DFT results

formula & case & functional & remark & Bader partial charge on the aluminum atom [e] & total Bader charge on the ligands [e] & distance the Al atom is displaced outwards [angstrom] & d$_{min}$(Al–surface) [angstrom] & residual coordination number of the Al atom to the surface \\
\hline
6-fold site of α-AlF$_3$(01$\bar{1}$2) & top Al atom (originally bonded to 6 F) carrying 2 CO, surface unit cell of 1.92 nm² & r2SCAN+rVV10 & a state may be metastable & 2.63 & -0.04 & -0.05 & 1.73 & 4 \\